DFT results

| Compound | Symmetry | Case | Method | Remark | Result |
|---|---|---|---|---|---|
| near-interfacial O_i defect in an a-HfO2/a-InGaZnO4 stack | - | depth 6.9 Å in a-InGaZnO4 from interface 2, q = 0: 1 In, 1 O and 1 Zn neighbours, q = -2: 1 Ga and 3 Zn neighbours | HSE06 | one site in one model; a metastable level; the glass itself may hold the carrier; includes a wider rearrangement of the stack; this method missed its lab check; includes rebonding | ΔQ between the relaxed geometries of charge states 0 and -1 22.9 amu^½ Å |
| TaSi2 | #180 | isolated 1.75 nm thick (0001) slab, conduction along [11-20] at 300 K, 8 atomic planes thick | RPBE on rescaled r²SCAN geometries | not checked against measurements | ballistic Landauer conductance per width 11.1 G₀/nm; ballistic Landauer conductance per cross-sectional area G/A 0.485 ×10¹⁵ S/m²; Sharvin conductance per unit area relative to the bulk value 1.31; bulk-normalized conductivity (CRTA, same τ as bulk) 0.999 |
| the reaction Rh(acac)(CO)2* → Rh(acac)(CO)* + CO* on Rh(211) precovered with 7.9 O per nm² | - | 1.78 nm² cell, acac: acetylacetonate | RPBE//rev-vdW-DF2 | it binds differently on the clean surface | transition-state energy relative to that on the clean surface, both referenced to the gas phase 4.02 eV |
| wurtzite AlN | #186 | germanium–gallium complex (Ge_Al–Ga_Al), charge state +1 | r²SCAN | such values missed their lab check, which had only other elements | initial-state ΔBE(Al 2p) vs. defect-free crystal (single atom at r = 3.5 Å from defect center) 0.56 eV; initial-state ΔBE(Al 2p) vs. defect-free crystal (single atom at r = 3.9 Å from defect center) 0.33 eV; initial-state contribution to the Al 2p XPS binding-energy shift from the pristine crystal, averaged over 2 atoms 4.1 Å from the defect centre 0.31 eV; initial-state contribution to the Al 2p XPS binding-energy shift from the pristine crystal, averaged over 2 atoms 4.4 Å from the defect centre 0.30 eV; initial-state ΔBE(Al 2p) vs. defect-free crystal (single atom at r = 4.5 Å from defect center) 0.52 eV |